Calculated properties

crystal & system & method & remark & result \\
\hline
elementary step Al(CH3)3* → Al(CH3)2* + CH3* on Al3Sc(111) (Al/Sc termination) precovered with 3.0 Cp per nm² & 2.03 nm² cell & harmonic transition-state theory on rev-vdW-DF2 & this method missed its lab check on clean surfaces' barriers; the surface itself rearranges; may include a further rebuilding of the surface & 200 °C forward rate constant, log10(k/s⁻¹) 2.8; 300 °C forward rate constant, log10(k/s⁻¹) 4.0; 400 °C forward rate constant, log10(k/s⁻¹) 4.9; log10 of the reverse rate constant in s⁻¹ at 300 °C, per site at unit coverages 2.7; log10 of the reactive sticking coefficient at 300 °C, neglecting site blocking by the layer -8.6 \\
step in which adsorbed CH2CHCH2 and adsorbed O react to give adsorbed CH2CCH2 and adsorbed OH on Pt(111) & - & harmonic transition-state theory on r2SCAN+rVV10//rev-vdW-DF2 & the same calculation in rev-vdW-DF2 missed its lab check on barriers & log10 k_fwd (s⁻¹ per site, unit coverages) at 200 °C -3.5; log10 k_fwd (s⁻¹ per site, unit coverages) at 300 °C -0.6; log10 k_fwd (s⁻¹ per site, unit coverages) at 400 °C 1.5; log10 of the reverse rate constant in s⁻¹ at 300 °C, per site at unit coverages 0.5 \\
the reaction Zr(CH3CH(CH2)CH3)F3* → ZrF3* + CH3CH(CH2)CH3* on Al-terminated D023-ZrAl3(110) & - & harmonic transition-state theory on optB88-vdW//rev-vdW-DF2 & the same calculation in rev-vdW-DF2 missed its lab check on barriers & 200 °C forward rate constant, log10(k/s⁻¹) 0.4; 300 °C forward rate constant, log10(k/s⁻¹) 2.6; 400 °C forward rate constant, log10(k/s⁻¹) 4.2; log10 of the reverse rate constant in s⁻¹ at 300 °C, per site at unit coverages 5.5 \\
reaction Mo(CH2CHCH2)Cp(CO)2* → Mo(CH2CHCH2)(CO)2* + (Cp)* on Mo(321) precovered with 10.8 NH per nm² & 1.67 nm² cell & harmonic transition-state theory on RPBE//rev-vdW-DF2 & an adsorbed state may be short-lived; it may split as it lands; the path may rise further; only an estimate, as no saddle converged; may be too fast, as any rise to the separated fragments isn't counted; the reactant is unbound in this method, so this means little & 200 °C forward rate constant, log10(k/s⁻¹) -17.0; 300 °C forward rate constant, log10(k/s⁻¹) -11.9; 400 °C forward rate constant, log10(k/s⁻¹) -8.3 \\
Si2H6* → 2 SiH3* at the Co/Si-terminated CoSi(100) surface covered beforehand by 4.3 PF3 per square nanometre & 1.17 nm² cell & harmonic transition-state theory on RPBE//rev-vdW-DF2 & the barrier may be too high, as the path starts above the reactants' lowest state; a lower path, on which other bonds change too, may exist & 200 °C forward rate constant, log10(k/s⁻¹) -15.8; 300 °C forward rate constant, log10(k/s⁻¹) -11.1; 400 °C forward rate constant, log10(k/s⁻¹) -7.8; log10 of the reverse rate constant in s⁻¹ at 300 °C, per site at unit coverages -11.3; log10 of the reactive sticking coefficient at 300 °C, neglecting site blocking by the layer -28.5 \\
the reaction Rh(C2H4)2(acac)* → Rh(C2H4)(acac)* + C2H4* on Rh(111) precovered with 5.7 NH per nm² & 1.57 nm² cell, acac: acetylacetonate & harmonic transition-state theory on r2SCAN+rVV10//rev-vdW-DF2 & the same calculation in rev-vdW-DF2 missed its lab check on clean surfaces' barriers; the barrier may be far too high, as the path may not begin at the reactant's lowest pose; DFT didn't follow the whole path; the slab's lower magnetic state isn't used; may be too fast, as any rise to the separated fragments isn't counted & 200 °C forward rate constant, log10(k/s⁻¹) 4.1; 300 °C forward rate constant, log10(k/s⁻¹) 5.6; 400 °C forward rate constant, log10(k/s⁻¹) 6.6 \\
reaction cyclo[C(CHC)CCHCHCH]* → cyclo[C(CH)CCHCHCH]* + C* on Al-terminated Ni2Al3(10-11) & - & harmonic transition-state theory on r2SCAN+rVV10//rev-vdW-DF2 & the same calculation in rev-vdW-DF2 missed its lab check on barriers & 200 °C forward rate constant, log10(k/s⁻¹) 0.7; 300 °C forward rate constant, log10(k/s⁻¹) 2.9; 400 °C forward rate constant, log10(k/s⁻¹) 4.4; log10 of the reverse rate constant in s⁻¹ at 300 °C, per site at unit coverages 0.5 \\
the reaction Al(CH3)2Cl* → Al(CH3)2* + Cl* on Al/Ni-terminated NiAl(110) precovered with 7.5 CH3 per nm² & 0.94 nm² cell & harmonic transition-state theory on r2SCAN+rVV10//rev-vdW-DF2 & the same calculation in rev-vdW-DF2 missed its lab check on clean surfaces' barriers; an adsorbed state may be short-lived; the layer has a lower arrangement that the search missed; the barrier may be far too high, as the path may not begin at the reactant's lowest pose; the layer rearranges into a higher form than its reference, and a lower one may exist & 200 °C forward rate constant, log10(k/s⁻¹) 1.3; 300 °C forward rate constant, log10(k/s⁻¹) 2.8; 400 °C forward rate constant, log10(k/s⁻¹) 3.9 \\
reaction Ir(EtCp)(cod)* → Ir(cyclo[C(CHCH3)CHCHCHCH])(cod)* + H* on Ir(111) precovered with 3.7 CO per nm² & 1.61 nm² cell, cod: 1,5-cyclooctadiene & harmonic transition-state theory on r2SCAN+rVV10//rev-vdW-DF2 & the same calculation in rev-vdW-DF2 missed its lab check on clean surfaces' barriers; may be too fast, as any rise to the separated fragments isn't counted & 200 °C forward rate constant, log10(k/s⁻¹) 7.4; 300 °C forward rate constant, log10(k/s⁻¹) 8.4; 400 °C forward rate constant, log10(k/s⁻¹) 9.1 \\
reaction Ru(PhEt)(chd)* + O* → Ru(chd)* + cyclo[C(CH2CH3)CH(O)CHCHCHCH]* on Ru(10-15) precovered with 5.9 O per nm² & 1.69 nm² cell, PhEt: ethylbenzene, chd: 1,3-cyclohexadiene & harmonic transition-state theory on rev-vdW-DF2 & this method missed its lab check on clean surfaces' barriers; a bond is so stretched that an adsorbate may be little more than its pieces; the layer rearranges into a higher form than its reference, and a lower one may exist; the search may have missed a lower arrangement of the layer; the barrier may be too low, as DFT didn't follow the whole path; only an estimate, as no saddle converged; may be too fast, as any rise to the separated fragments isn't counted & log10 k_fwd (s⁻¹ per site, unit coverages) at 200 °C -1.9; log10 k_fwd (s⁻¹ per site, unit coverages) at 300 °C 0.8; log10 k_fwd (s⁻¹ per site, unit coverages) at 400 °C 2.7 \\
the reaction CH3OH* → CH2OH* + H* on Hf/N-terminated HfN(100) & - & harmonic transition-state theory on r2SCAN+rVV10//rev-vdW-DF2 & the same calculation in rev-vdW-DF2 missed its lab check on barriers & 200 °C forward rate constant, log10(k/s⁻¹) -1.7; 300 °C forward rate constant, log10(k/s⁻¹) 0.7; 400 °C forward rate constant, log10(k/s⁻¹) 2.4; log10 of the reverse rate constant in s⁻¹ at 300 °C, per site at unit coverages -4.9; log10 of the reaction probability per incident gas molecule at 300 °C -6.8 \\
SiH3N(CH3)2* scission to SiH2N(CH3)2* + H* on Si-terminated CoSi2 (111) precovered by 4.0 C5H5 (Cp) nm⁻² & 1.49 nm² cell & harmonic transition-state theory on r2SCAN+rVV10//rev-vdW-DF2 & the same calculation in rev-vdW-DF2 missed its lab check on clean surfaces' barriers; an adsorbed state may be short-lived; the layer has a lower arrangement that the search missed; the saddle has no imaginary mode on a rigid slab; the layer rearranges into a higher form than its reference, and a lower one may exist; may be too fast, as any rise to the separated fragments isn't counted & 200 °C forward rate constant, log10(k/s⁻¹) -0.6; 300 °C forward rate constant, log10(k/s⁻¹) 1.3; 400 °C forward rate constant, log10(k/s⁻¹) 2.7 \\
the reaction CH3CCH* → CH3CC* + H* on Al/Cu-terminated η2-CuAl(001) (axes b < c < a) & - & harmonic transition-state theory on optB88-vdW//rev-vdW-DF2 & the same calculation in rev-vdW-DF2 missed its lab check on barriers & 200 °C forward rate constant, log10(k/s⁻¹) -3.1; 300 °C forward rate constant, log10(k/s⁻¹) -0.2; 400 °C forward rate constant, log10(k/s⁻¹) 1.8; log10 of the reverse rate constant in s⁻¹ at 300 °C, per site at unit coverages 4.3; log10 of the reaction probability per incident gas molecule at 300 °C -0.1 \\
the reaction SiCl2I2* → SiCl2I* + I* on Ni/Si-terminated NiSi(010) (axes b < a < c) & - & harmonic transition-state theory on optB88-vdW//rev-vdW-DF2 & the same calculation in rev-vdW-DF2 missed its lab check on barriers & 200 °C forward rate constant, log10(k/s⁻¹) 11.0; 300 °C forward rate constant, log10(k/s⁻¹) 11.3; 400 °C forward rate constant, log10(k/s⁻¹) 11.5; log10 of the reverse rate constant in s⁻¹ at 300 °C, per site at unit coverages -1.1; log10 of the reaction probability per incident gas molecule at 300 °C 0.0 \\
elementary step C2H5* → CH3* + CH2* over Al/Cu-terminated CuAl2(101) (θ phase) & - & harmonic transition-state theory on optB88-vdW//rev-vdW-DF2 & the same calculation in rev-vdW-DF2 missed its lab check on barriers & 200 °C forward rate constant, log10(k/s⁻¹) -7.1; 300 °C forward rate constant, log10(k/s⁻¹) -3.6; 400 °C forward rate constant, log10(k/s⁻¹) -1.1; log10 of the reverse rate constant in s⁻¹ at 300 °C, per site at unit coverages -1.2 \\
surface reaction Si2H6(ads) → 2 SiH3(ads) on Si-terminated tetragonal MoSi2(112) with 5.6 I per nm² coadsorbed & 1.24 nm² cell & harmonic transition-state theory on r2SCAN+rVV10//rev-vdW-DF2 & the same calculation in rev-vdW-DF2 missed its lab check on clean surfaces' barriers; the surface itself rearranges; the barrier may be far too high, as the path may not begin at the reactant's lowest pose; the layer rearranges into a higher form than its reference, and a lower one may exist; the search may have missed a lower arrangement of the layer & 200 °C forward rate constant, log10(k/s⁻¹) -8.1; 300 °C forward rate constant, log10(k/s⁻¹) -4.8; 400 °C forward rate constant, log10(k/s⁻¹) -2.4; log10 of the reverse rate constant in s⁻¹ at 300 °C, per site at unit coverages -2.0 \\
*Al(CH3)3Cl + *TiCl3 → *Al(CH3)2Cl + *Ti(CH3)Cl3 on Al-terminated Al3Ti(110) & - & harmonic transition-state theory on optB88-vdW//rev-vdW-DF2 & the same calculation in rev-vdW-DF2 missed its lab check on barriers; the path's real top is probably higher; only an estimate, as no saddle converged & log10 k_fwd (s⁻¹ per site, unit coverages) at 200 °C 12.8; log10 k_fwd (s⁻¹ per site, unit coverages) at 300 °C 12.7; log10 k_fwd (s⁻¹ per site, unit coverages) at 400 °C 12.6 \\
the reaction Ru(acac)2(CO)2* → Ru(acac)(CO)2* + acac* on Al-terminated RuAl(100) precovered with 11.2 H per nm² & 1.61 nm² cell, acac: acetylacetonate & harmonic transition-state theory on r2SCAN+rVV10//rev-vdW-DF2 & the same calculation in rev-vdW-DF2 missed its lab check on clean surfaces' barriers; the saddle is mainly another motion than the bond's breaking; may be too fast, as any rise to the separated fragments isn't counted & 200 °C forward rate constant, log10(k/s⁻¹) 5.6; 300 °C forward rate constant, log10(k/s⁻¹) 6.9; 400 °C forward rate constant, log10(k/s⁻¹) 7.8 \\
SiH3Cl* → SiH3* + Cl* on TaSi2(10-12), Si-terminated, 7.9 CH3O nm⁻² precoverage & 1.53 nm² cell & harmonic transition-state theory on RPBE//rev-vdW-DF2 & the surface itself rearranges; an adsorbed state may be short-lived; it may split as it lands; the layer has a lower arrangement that the search missed; the search may have missed a lower arrangement of the layer; may include a further rebuilding of the surface; no saddle, and the path may rise further; the reactant is unbound in this method, so this means little & 200 °C forward rate constant, log10(k/s⁻¹) 8.8; 300 °C forward rate constant, log10(k/s⁻¹) 9.5; 400 °C forward rate constant, log10(k/s⁻¹) 10.0 \\
reaction TiF4* + SiH3* → TiF3* + SiH3F* on TiSi2(131) (C54) with a mixed Si/Ti termination (axis convention a < b < c) & - & harmonic transition-state theory on r2SCAN+rVV10//rev-vdW-DF2 & the same calculation in rev-vdW-DF2 missed its lab check on barriers & log10 k_fwd (s⁻¹ per site, unit coverages) at 200 °C -0.9; log10 k_fwd (s⁻¹ per site, unit coverages) at 300 °C 1.6; log10 k_fwd (s⁻¹ per site, unit coverages) at 400 °C 3.4; log10 of the reverse rate constant in s⁻¹ at 300 °C, per site at unit coverages 3.7 \\
SiH2Cl2* → SiH2Cl* + Cl* on NiSi2(111), Si-terminated, 5.2 CH2CHCH2 nm⁻² precoverage & 1.15 nm² cell & harmonic transition-state theory on r2SCAN+rVV10//rev-vdW-DF2 & the same calculation in rev-vdW-DF2 missed its lab check on clean surfaces' barriers; the surface itself rearranges; the layer has a lower arrangement that the search missed; the layer rearranges into a higher form than its reference, and a lower one may exist; the search may have missed a lower arrangement of the layer; the barrier may be too low, as DFT didn't follow the whole path & 200 °C forward rate constant, log10(k/s⁻¹) -3.4; 300 °C forward rate constant, log10(k/s⁻¹) -0.5; 400 °C forward rate constant, log10(k/s⁻¹) 1.5; log10 of the reverse rate constant in s⁻¹ at 300 °C, per site at unit coverages -5.3 \\
the reaction Mo(NH2)(PF3)2* → Mo(NH2)(PF3)* + PF3* on Mo/N-terminated β-Mo2N(001) & - & harmonic transition-state theory on optB88-vdW//rev-vdW-DF2 & the same calculation in rev-vdW-DF2 missed its lab check on barriers; an earlier saddle may be higher; only an estimate, as no saddle converged & 200 °C forward rate constant, log10(k/s⁻¹) 11.5; 300 °C forward rate constant, log10(k/s⁻¹) 11.9; 400 °C forward rate constant, log10(k/s⁻¹) 12.2; log10 of the reverse rate constant in s⁻¹ at 300 °C, per site at unit coverages 11.2 \\
the reaction AlH3(N(CH3)3)* → AlH2(N(CH3)3)* + H* on Al-terminated γ-TiAl(110) precovered with 3.7 N(CH3)2 per nm² & 1.37 nm² cell & harmonic transition-state theory on optB88-vdW//rev-vdW-DF2 & the same calculation in rev-vdW-DF2 missed its lab check on clean surfaces' barriers; the layer rearranges into a higher form than its reference, and a lower one may exist; an adsorbed state may be short-lived; may be too fast, as any rise to the separated fragments isn't counted & 200 °C forward rate constant, log10(k/s⁻¹) 12.9; 300 °C forward rate constant, log10(k/s⁻¹) 12.9; 400 °C forward rate constant, log10(k/s⁻¹) 13.0 \\